Computed values

- a-InGaZnO₄ model prepared by cooling at 3 K/ps, O atom (bonded to 1 In, 1 Ga and 1 Zn; 2.49 Å from the defect) at an O vacancy holding two H (charge +2; as one H on metal and a hydroxyl; the missing O was bonded to 2 In and 1 Zn; nearest metals In at 2.1 Å, Zn at 2.1 Å, In at 2.2 Å, Ga at 2.9 Å and Zn at 3.4 Å): DFT-r2SCAN (remark: such values missed their lab check; a learned potential made the glass) quadrupole coupling C_Q of ¹⁷O 5.01 MHz, field-gradient asymmetry η 0.23